formula; symmetry; case; method; remark; result
α-diplatinum silicide; -; -; HSE06; -; "density of states within about 0.2 eV of the Fermi level 0.205 states/eV per atom; mean Fermi velocity 12.60 10⁵ m/s"
CaZnSn; P63mc; at 1 GPa; MS2; -; density of states within about 0.2 eV of the Fermi level 0.122 states/eV per atom
TiTaC2; R3m; -; HSE06; -; "density of states within about 0.2 eV of the Fermi level 0.345 states/eV per atom; mean Fermi velocity 4.560 10⁵ m/s"
WIr; Cmmm; at the lattice parameters of VIr; WC; -; "density of states within about 0.2 eV of the Fermi level 0.740 states/eV per atom; mean Fermi velocity 4.007 10⁵ m/s"
AuAg2Zn; P4/mmm; -; optB88-vdW; -; "density of states within about 0.2 eV of the Fermi level 0.278 states/eV per atom; mean Fermi velocity 11.89 10⁵ m/s"
TaV2; I4/mmm; on the lattice of ZrV2; r2SCAN+SOC; -; "density of states within about 0.2 eV of the Fermi level 1.628 states/eV per atom; mean Fermi velocity 3.085 10⁵ m/s"
Ga4PN3; R3m; -; HSE06; -; density of states within about 0.2 eV of the Fermi level 0.039 states/eV per atom
Nb4Li3; P6/mmm; -; r2SCAN+rVV10; doubtful; density of states within about 0.2 eV of the Fermi level 1.000 states/eV per atom